Calculated properties

| compound | space group | case | theory | cell volume per atom [Å³ per atom] |
|---|---|---|---|---|
| Mo₂ReSSe₅ | #8 | -0.8% biaxial strain in the (001) plane | r2SCAN+D3(BJ) | 20 |